DFT results

tetragonal Ti7W8 (110) [No. 136] / r2SCAN / surface energy σ 2.56 J m-2
tetragonal MnGe2 [No. 140] / r2SCAN / site magnetic moment (max.) 2.69 μ_B / net magnetization 0.00 T / magnitude of the spin polarization at the Fermi level 0.00 % / lowest energy among non-FM spin configurations, referenced to FM -18 meV per magnetic atom
orthorhombic HoGeSi (111) [No. 63] / r2SCAN / vacuum work function 3.83 eV
tetragonal AgHg2AlS4 [No. 82] / r²SCAN+rVV10 / formation energy -0.54 eV/atom
trigonal Sc2TeS2 [No. 164] / r²SCAN+D3, from the elastic constants / longitudinal elastic wave velocity of the polycrystalline aggregate 5.13 km/s / polycrystalline transverse sound velocity 2.49 km/s / elastic Debye temperature 284 K
Fe2AlB2 MAB phase (041) / r2SCAN / vacuum work function 4.65 eV
KCu2Mg2V3O12 [C2/c] / r²SCAN+U / magnetic moment 0.00 μB per atom
orthorhombic Nb3GaN [No. 63], temperature: 300, mass of: N, mass: 70.0 / Boltzmann equation in r²SCAN, with N's mass set to 70 (remark: without scattering by electrons; metallic, and in good metals electrons carry most of the heat; the lattice part leaves out scattering by electrons, so may be too high) / directionally averaged κL at room temperature from the r2SCAN phonon BTE with one element's mass altered 13.07 W/mK / r2SCAN Boltzmann-transport lattice thermal conductivity κl along the best-conducting direction at room temperature after mass substitution on one element 15.88 W/mK / r2SCAN BTE phonon thermal conductivity κph in the direction of poorest heat conduction at room temperature, with one element assigned a different mass 9.73 W/mK / κL,max/κL,min at room temperature (r²SCAN, BTE, mass of one element modified) 1.63 / orientationally averaged lattice thermal conductivity κl at room temperature with monoisotopic elements and mass substitution on one species (Peierls–Boltzmann equation, r2SCAN) 13.14 W/mK / lattice thermal conductivity along the a axis at room temperature from the Boltzmann transport equation in r2SCAN with the atomic mass of one element changed 15.88 W/mK
B2 ScIr (100) [No. 221] / r2SCAN / surface energy σ 2.29 J m-2
trigonal ordered Mg0.5Zn0.5Se0.5S0.5 [No. 156] / r2SCAN / formation energy -1.24 eV/atom
PbS2 [R-3m], (10-14) surface / r²SCAN+rVV10 / surface energy σ 0.47 J m-2
rhombohedral AlGeO2 [No. 166] / r2SCAN / theoretical density 5.04 g/cc / formation energy ΔEcp relative to the most competing phases 173 meV/atom / cohesive energy (E_coh) 5.53 eV/atom / N(EF) 0.09 per eV per atom
MgZnTeS [P3m1] / r2SCAN / r2SCAN Boltzmann-transport lattice thermal conductivity κl along the best-conducting direction at room temperature 17.64 W/mK
cubic Pd5Se8 [No. 216] / r²SCAN, for the best-conducting or the mean polarisation (remark: above a zero of ε1 at 0.19 eV that is too damped to count) / lowest plasmon energy (best-conducting or mean polarization) 19.13 eV
Th2SI2 [R-3m] / optB88-vdW / magnetic moment 0.00 μB per atom
tetragonal CsNa6Hg4 [No. 123] / r²SCAN, from the optical spectrum / Drude plasma frequency 2.67 eV